[r2SCAN+rVV10 with HSE06 band edges] P-3m1 Ge2Sb2Te5(0001) on P42/nmc HfO2(101): valence offset (film less substrate) = 3.64 eV, conduction offset (film less substrate) = -2.33 eV
[r2SCAN+rVV10 with HSE06 band edges] R-3m KSmS2(0001)/Pbcn MgTe2O5(010) interface (remark: 4f levels left out): valence offset (film less substrate) = 2.72 eV, conduction offset (film less substrate) = 2.54 eV
[r2SCAN+rVV10 with HSE06 band edges] Fm-3m BaO(100)/I4/mmm Bi2O2Se(112) interface: valence offset (film less substrate) = -0.858 eV, conduction offset (film less substrate) = 1.42 eV
[r2SCAN+rVV10 with HSE06 band edges] P-4m2 AlGaAs2(100) [zincblende (110)]/P-3m1 CaMg2As2(10-11) interface: valence offset (film less substrate) = -0.254 eV, conduction offset (film less substrate) = -0.346 eV
[r2SCAN+rVV10 with HSE06 band edges] Fd-3m Si(110)/Pn-3m Cu2O(110) interface, coincidence cell 2: valence offset (film less substrate) = 0.641 eV, conduction offset (film less substrate) = -0.195 eV
[r2SCAN+rVV10 with HSE06 band edges] P63/m PrBr3(10-10)/P42/mnm TiO2(101) interface (remark: 4f levels left out): valence offset (film less substrate) = 0.250 eV, conduction offset (film less substrate) = 1.18 eV
[r2SCAN+rVV10 with HSE06 band edges] F-43m CdS(110)/Ia-3 Lu2O3(110) interface: valence offset (film less substrate) = 0.955 eV, conduction offset (film less substrate) = -2.65 eV
[r2SCAN+rVV10 with HSE06 band edges] P63/mmc CuAlO2(10-10) on Pm-3m TlBr(100): valence offset (film less substrate) = -0.837 eV, conduction offset (film less substrate) = 0.816 eV
[r2SCAN+rVV10 with HSE06 band edges] Fm-3m MgS(100)/Pnma YAlO3(001) interface: valence offset (film less substrate) = 1.75 eV, conduction offset (film less substrate) = -1.77 eV
[r2SCAN+rVV10 with HSE06 band edges] Fm-3m Mg2Si(110)/F-43m BP(110) interface: valence offset (film less substrate) = 0.511 eV, conduction offset (film less substrate) = -0.901 eV
[r2SCAN+rVV10 with HSE06 band edges] Pca21 Bi2MoO6(120)/I-42d CuInS2(103) interface: valence offset (film less substrate) = -2.39 eV, conduction offset (film less substrate) = -0.530 eV
[r2SCAN+rVV10 with HSE06 band edges] F-43m CdSe(100) on I-4 ZnIn2Te4(100): valence offset (film less substrate) = -0.754 eV, conduction offset (film less substrate) = -0.810 eV
[r2SCAN+rVV10 with HSE06 band edges] Fm-3m PbS(100)/P4/nmm CaHBr(001) interface: valence offset (film less substrate) = 2.85 eV, conduction offset (film less substrate) = -1.86 eV
[r2SCAN+rVV10 with HSE06 band edges] P21 HfZrO4(10-2) [ferroelectric hafnia (210)]/P63mc ZnO(11-20) interface: valence offset (film less substrate) = -0.265 eV, conduction offset (film less substrate) = 2.93 eV
[r2SCAN+rVV10 with HSE06 band edges] P2/c InTaO4(010)/Pbca HfO2(010) interface: valence offset (film less substrate) = -0.276 eV, conduction offset (film less substrate) = -0.926 eV
[r2SCAN+rVV10 with HSE06 band edges] Fm-3m CaF2(111)/I41/a CaZnF4(112) interface: valence offset (film less substrate) = -0.604 eV, conduction offset (film less substrate) = 1.07 eV